rhombohedral BaCN₂, B-for-C substitution, 1 in 12 by HSE06 hybrid DFT -> lattice constant a 15.13 Å, cell length c 7.427 Å, average distance from the dopant site to its 2 nearest neighbors 1.327 Å, relative change in mean atomic volume 0.408 %
intermetallic TaRh₂Al (I4/mmm, no. 139), neutral Al-on-Rh antisite defect, 32-atom cell, from the pure elements by SCAN (remark: doubtful: it includes the strain energy of another functional's geometry) -> ΔEf 1.9 eV
Ta2NbWRu2 (Cmmm) by DFT (PBEsol) -> density of electronic states g(E) within roughly 0.4 eV on either side of the Fermi level 0.740 states/eV per atom
Zr2CoGe2 (C2/m), (010) surface, 7.9 Å film by DFT (PBEsol) -> density of electronic states g(E) within roughly 0.2 eV on either side of the Fermi level 0.906 states/eV per atom
Ag2GeTe3 (Cm), neutral Ag interstitial, 30-atom cell by r2SCAN meta-GGA -> density of electronic states g(E) within roughly 0.4 eV on either side of the Fermi level 0.226 states/eV per atom
intermetallic Pd₁₂CuSn₆ (R3̄, no. 148) by HSE06 hybrid DFT -> density of electronic states g(E) within roughly 0.4 eV on either side of the Fermi level 0.297 states/eV per atom
intermetallic TiFeNiAl (F4̄3m, no. 216), neutral Fe monovacancy, 32-atom cell, from the pure elements by PET-OMat-S (machine-learned potential) -> ΔEf 0.7 eV
intermetallic LaPt₄CuGa₂(112̄0) surface (R3̄m, no. 166), 4.2 Å film by rev-vdW-DF2 (remark: doubtful) -> density of electronic states g(E) within roughly 0.2 eV on either side of the Fermi level 0.508 states/eV per atom
calcium rhodium silicide CaRhSi (P4/nmm, no. 129), (100) surface plane, 8.2 Å film by mBEEF -> WF 3.5 eV
intermetallic Fe₂CoNi (Pmmm, no. 47) by PET-OMat-S (machine-learned potential) -> volume per atom 11 Å3/atom
intermetallic AgSnBi (F4̄3m, no. 216), Mg-for-Ag substitution, 1 in 8 by HSE06 hybrid DFT -> density of electronic states g(E) within roughly 0.4 eV on either side of the Fermi level 0.292 states/eV per atom
Mn3Fe3PtCo (P4mm) by r2SCAN meta-GGA -> volume per atom 13 Å3/atom
nickel germanide Ni₅Ge (Cmme, no. 67), (110) surface plane, 6.0 Å film by AM05 -> WF 4.8 eV
In6Al7 (R-3m), neutral Al vacancy (12-fold site), 26-atom cell, Al-rich by HSE06 hybrid DFT (remark: doubtful: it includes the strain energy of another functional's geometry) -> ΔEf 0.2 eV
intermetallic Ti₃Ru₄Al (Pmmm, no. 47) by vdW-DF3-opt2 -> density of electronic states g(E) within roughly 0.4 eV on either side of the Fermi level 0.409 states/eV per atom
intermetallic Mg₃IrCu₂ (P3̄m1, no. 164), Ni-for-Cu substitution (site 3 of 3), 1 in 12 by r2SCAN meta-GGA -> density of electronic states g(E) within roughly 0.4 eV on either side of the Fermi level 0.337 states/eV per atom
intermetallic HfTiRh₆ (P4/mmm, no. 123), neutral Hf monovacancy, 32-atom cell by r2SCAN meta-GGA -> density of electronic states g(E) within roughly 0.4 eV on either side of the Fermi level 0.915 states/eV per atom
Cs₂SiF₆ (Fm3̄m, no. 225), Al-for-Si substitution, 1 in 4 by DFT (PBEsol) -> calculated largest Eg near the Fermi energy 7.223 eV, calculated energy separation between the highest filled and lowest empty states 0.000 eV
scandium cobalt aluminum germanide Sc₂CoAl₄Ge₂ (I4/mmm, no. 139), (100) surface plane, 8.0 Å film by HISS -> WF 4.3 eV
potassium barium antimonide KBaSb (P31m, no. 157), neutral Ba monovacancy, 27-atom cell by HSE06 hybrid DFT (remark: doubtful: the moment doesn't fit the electron count, so bands are partly filled on this k-mesh) -> calculated largest Eg near the Fermi energy 1.096 eV, calculated energy separation between the highest filled and lowest empty states 0.000 eV, total magnetization of the cell 1.508 μB, largest local magnetic moment (spin contribution) 0.377 μB
ZrTiSn, (001) film, about 8 Å thick (on the ordered crystal's own axes), with Pb for the outermost Sn by DFT (PBEsol) -> WF 3.6 eV
η-Mn₃N₂(101) surface, 5.4 Å film by HSE06 hybrid DFT (remark: not the ground state; doubtful: it includes the strain energy of another functional's geometry) -> specific surface energy 2.8 J m⁻²
lithium strontium phosphide LiSrP (P4/nmm, no. 129), neutral Li monovacancy, 24-atom cell, from the pure elements by DFT (PBEsol) (remark: doubtful: it includes the strain energy of another functional's geometry) -> ΔEf 1.8 eV
Cu₂Ca₃O₄Br₂ (I4/mmm, no. 139), nanosheet, 1 layer by MGGAC -> WF 5.8 eV